AgBr4LiPb in Imma was studied in r²SCAN+rVV10 shifted to the HSE06 gap, where its E_onset (direct absorption, α = 1/μm) equals 3.93 eV, its calculated absorption onset energy minus bandgap equals 0.16 eV, its E_onset (direct absorption, α = 10/μm) equals 4.25 eV, its optical absorption coefficient for vertical transitions at a wavelength of 589 nm equals 0.00 per μm and its maximum theoretical PV efficiency for a 0.5-micrometer-thick absorber (direct absorption only) equals 0.1 %.

Within r²SCAN+rVV10 shifted to the HSE06 gap, CsK3H4 in I4/mmm is found to have an E_onset (direct absorption, α = 1/μm) of 3.61 eV, a calculated absorption onset energy minus bandgap of 0.09 eV, an E_onset (direct absorption, α = 10/μm) of 4.20 eV, an optical absorption coefficient for vertical transitions at a wavelength of 589 nm of 0.00 per μm and a maximum theoretical PV efficiency for a 0.5-micrometer-thick absorber (direct absorption only) of 0.8 %.

Within r²SCAN shifted to the HSE06 gap, BaCuV2O7 in Pnma is found to have an E_onset (direct absorption, α = 1/μm) of 4.04 eV, a calculated absorption onset energy minus bandgap of 0.36 eV, an E_onset (direct absorption, α = 10/μm) of 5.26 eV, an optical absorption coefficient for vertical transitions at a wavelength of 589 nm of 0.00 per μm and a maximum theoretical PV efficiency for a 0.5-micrometer-thick absorber (direct absorption only) of 0.0 %.

Within r²SCAN+U shifted to the HSE06 gap, Nb4O12V in P1 is found to have an E_onset (direct absorption, α = 1/μm) of 3.19 eV, a calculated absorption onset energy minus bandgap of 0.13 eV, an E_onset (direct absorption, α = 10/μm) of 4.59 eV, an optical absorption coefficient for vertical transitions at a wavelength of 589 nm of 0.00 per μm and a maximum theoretical PV efficiency for a 0.5-micrometer-thick absorber (direct absorption only) of 1.9 %.

Within r²SCAN+U+rVV10 shifted to the HSE06 gap, Tl2Co3F8 in C2/m is found to have an E_onset (direct absorption, α = 1/μm) of 4.39 eV, a calculated absorption onset energy minus bandgap of 0.19 eV, an E_onset (direct absorption, α = 10/μm) of 5.26 eV, an optical absorption coefficient for vertical transitions at a wavelength of 589 nm of 0.00 per μm and a maximum theoretical PV efficiency for a 0.5-micrometer-thick absorber (direct absorption only) of 0.0 %.

Within r²SCAN+rVV10 shifted to the HSE06 gap, AlBaCeS4 in P2_1/m is found to have an E_onset (direct absorption, α = 1/μm) of 2.89 eV, a calculated absorption onset energy minus bandgap of 0.28 eV, an E_onset (direct absorption, α = 10/μm) of 4.87 eV, an optical absorption coefficient for vertical transitions at a wavelength of 589 nm of 0.00 per μm and a maximum theoretical PV efficiency for a 0.5-micrometer-thick absorber (direct absorption only) of 3.1 %.

Within r²SCAN+rVV10 shifted to the HSE06 gap, C5H8O5 in C2 is found to have an E_onset (direct absorption, α = 1/μm) of 6.58 eV, a calculated absorption onset energy minus bandgap of 0.22 eV, an E_onset (direct absorption, α = 10/μm) of 7.71 eV, an optical absorption coefficient for vertical transitions at a wavelength of 589 nm of 0.00 per μm and a maximum theoretical PV efficiency for a 0.5-micrometer-thick absorber (direct absorption only) of 0.0 %.

Ca2F2Se in I4/mmm was studied in r²SCAN shifted to the HSE06 gap, where its E_onset (direct absorption, α = 1/μm) equals 4.10 eV, its calculated absorption onset energy minus bandgap equals 0.43 eV, its E_onset (direct absorption, α = 10/μm) equals 4.37 eV, its optical absorption coefficient for vertical transitions at a wavelength of 589 nm equals 0.00 per μm and its maximum theoretical PV efficiency for a 0.5-micrometer-thick absorber (direct absorption only) equals 0.0 %.

Within r²SCAN+rVV10 shifted to the HSE06 gap, C22H32MnN12O10 in P-1 is found to have an E_onset (direct absorption, α = 1/μm) of 3.22 eV, a calculated absorption onset energy minus bandgap of 0.02 eV, an E_onset (direct absorption, α = 10/μm) of 5.46 eV, an optical absorption coefficient for vertical transitions at a wavelength of 589 nm of 0.00 per μm and a maximum theoretical PV efficiency for a 0.5-micrometer-thick absorber (direct absorption only) of 0.4 %.

Within r²SCAN shifted to the HSE06 gap, Mg2ScPN4 in Pmn21 is found to have an E_onset (direct absorption, α = 1/μm) of 4.39 eV, a calculated absorption onset energy minus bandgap of 0.36 eV, an E_onset (direct absorption, α = 10/μm) of 5.09 eV, an optical absorption coefficient for vertical transitions at a wavelength of 589 nm of 0.00 per μm and a maximum theoretical PV efficiency for a 0.5-micrometer-thick absorber (direct absorption only) of 0.0 %.

Within r²SCAN shifted to the HSE06 gap, O2Pr2S in P-3m1 (remark: 4f levels left out) is found to have an E_onset (direct absorption, α = 1/μm) of 4.74 eV, a calculated absorption onset energy minus bandgap of 0.82 eV, an E_onset (direct absorption, α = 10/μm) of 5.04 eV, an optical absorption coefficient for vertical transitions at a wavelength of 589 nm of 0.00 per μm and a maximum theoretical PV efficiency for a 0.5-micrometer-thick absorber (direct absorption only) of 0.0 %.

Within r²SCAN shifted to the HSE06 gap+SOC, Cl4LiSrTl in P2_1/m is found to have an E_onset (direct absorption, α = 1/μm) of 5.29 eV, a calculated absorption onset energy minus bandgap of 0.21 eV, an E_onset (direct absorption, α = 10/μm) of 5.34 eV, an optical absorption coefficient for vertical transitions at a wavelength of 589 nm of 0.00 per μm and a maximum theoretical PV efficiency for a 0.5-micrometer-thick absorber (direct absorption only) of 0.0 %.

paradamite (AsHO5Zn2) was studied in r²SCAN shifted to the HSE06 gap, where its E_onset (direct absorption, α = 1/μm) equals 4.91 eV, its calculated absorption onset energy minus bandgap equals 0.39 eV, its E_onset (direct absorption, α = 10/μm) equals 5.81 eV, its optical absorption coefficient for vertical transitions at a wavelength of 589 nm equals 0.00 per μm and its maximum theoretical PV efficiency for a 0.5-micrometer-thick absorber (direct absorption only) equals 0.0 %.

Within r²SCAN+U shifted to the HSE06 gap, Bi6FeNb3O18 in P1 is found to have an E_onset (direct absorption, α = 1/μm) of 3.79 eV, a calculated absorption onset energy minus bandgap of 0.19 eV, an E_onset (direct absorption, α = 10/μm) of 4.43 eV, an optical absorption coefficient for vertical transitions at a wavelength of 589 nm of 0.00 per μm and a maximum theoretical PV efficiency for a 0.5-micrometer-thick absorber (direct absorption only) of 0.4 %.

O8RaTc2 in C2/m was studied in r²SCAN shifted to the HSE06 gap, where its E_onset (direct absorption, α = 1/μm) equals 4.79 eV, its calculated absorption onset energy minus bandgap equals 0.14 eV, its E_onset (direct absorption, α = 10/μm) equals 4.85 eV, its optical absorption coefficient for vertical transitions at a wavelength of 589 nm equals 0.00 per μm and its maximum theoretical PV efficiency for a 0.5-micrometer-thick absorber (direct absorption only) equals 0.0 %.

N2OTaY in P1 was studied in r²SCAN shifted to the HSE06 gap, where its E_onset (direct absorption, α = 1/μm) equals 3.10 eV, its calculated absorption onset energy minus bandgap equals 0.19 eV, its E_onset (direct absorption, α = 10/μm) equals 3.33 eV, its optical absorption coefficient for vertical transitions at a wavelength of 589 nm equals 0.00 per μm and its maximum theoretical PV efficiency for a 0.5-micrometer-thick absorber (direct absorption only) equals 3.6 %.

Within r²SCAN shifted to the HSE06 gap, RaGa2SiS6 in P1 is found to have an E_onset (direct absorption, α = 1/μm) of 4.39 eV, a calculated absorption onset energy minus bandgap of 0.39 eV, an E_onset (direct absorption, α = 10/μm) of 4.62 eV, an optical absorption coefficient for vertical transitions at a wavelength of 589 nm of 0.00 per μm and a maximum theoretical PV efficiency for a 0.5-micrometer-thick absorber (direct absorption only) of 0.0 %.

Within r²SCAN+rVV10 shifted to the HSE06 gap, K2OsO2Br4 in I4/mmm is found to have an E_onset (direct absorption, α = 1/μm) of 3.91 eV, a calculated absorption onset energy minus bandgap of 0.97 eV, an E_onset (direct absorption, α = 10/μm) of 4.03 eV, an optical absorption coefficient for vertical transitions at a wavelength of 589 nm of 0.00 per μm and a maximum theoretical PV efficiency for a 0.5-micrometer-thick absorber (direct absorption only) of 1.1 %.

O7Ra3Ti2 in I4/mmm was studied in r²SCAN shifted to the HSE06 gap, where its E_onset (direct absorption, α = 1/μm) equals 3.31 eV, its calculated absorption onset energy minus bandgap equals 0.06 eV, its E_onset (direct absorption, α = 10/μm) equals 3.99 eV, its optical absorption coefficient for vertical transitions at a wavelength of 589 nm equals 0.00 per μm and its maximum theoretical PV efficiency for a 0.5-micrometer-thick absorber (direct absorption only) equals 1.7 %.

Cr2O5Ti in Cmcm was studied in r²SCAN+U shifted to the HSE06 gap, where its E_onset (direct absorption, α = 1/μm) equals 3.30 eV, its calculated absorption onset energy minus bandgap equals 0.30 eV, its E_onset (direct absorption, α = 10/μm) equals 3.77 eV, its optical absorption coefficient for vertical transitions at a wavelength of 589 nm equals 0.00 per μm and its maximum theoretical PV efficiency for a 0.5-micrometer-thick absorber (direct absorption only) equals 2.0 %.

Br3CsMn in P6_3/mmc was studied in r²SCAN+U+rVV10 shifted to the HSE06 gap, where its E_onset (direct absorption, α = 1/μm) equals 4.84 eV, its calculated absorption onset energy minus bandgap equals 0.09 eV, its E_onset (direct absorption, α = 10/μm) equals 5.04 eV, its optical absorption coefficient for vertical transitions at a wavelength of 589 nm equals 0.00 per μm and its maximum theoretical PV efficiency for a 0.5-micrometer-thick absorber (direct absorption only) equals 0.0 %.

MgGaMoO4 in Imma was studied in r²SCAN+U shifted to the HSE06 gap, where its E_onset (direct absorption, α = 1/μm) equals 3.34 eV, its calculated absorption onset energy minus bandgap equals 0.49 eV, its E_onset (direct absorption, α = 10/μm) equals 4.06 eV, its optical absorption coefficient for vertical transitions at a wavelength of 589 nm equals 0.00 per μm and its maximum theoretical PV efficiency for a 0.5-micrometer-thick absorber (direct absorption only) equals 1.9 %.

Within r²SCAN+rVV10 shifted to the HSE06 gap, Cl4O3U2 in C2/m is found to have an E_onset (direct absorption, α = 1/μm) of 3.43 eV, a calculated absorption onset energy minus bandgap of 0.05 eV, an E_onset (direct absorption, α = 10/μm) of 4.64 eV, an optical absorption coefficient for vertical transitions at a wavelength of 589 nm of 0.00 per μm and a maximum theoretical PV efficiency for a 0.5-micrometer-thick absorber (direct absorption only) of 1.2 %.

Within r²SCAN shifted to the HSE06 gap, InK3O6Sc2 in C2/m is found to have an E_onset (direct absorption, α = 1/μm) of 5.30 eV, a calculated absorption onset energy minus bandgap of 0.13 eV, an E_onset (direct absorption, α = 10/μm) of 5.74 eV, an optical absorption coefficient for vertical transitions at a wavelength of 589 nm of 0.00 per μm and a maximum theoretical PV efficiency for a 0.5-micrometer-thick absorber (direct absorption only) of 0.0 %.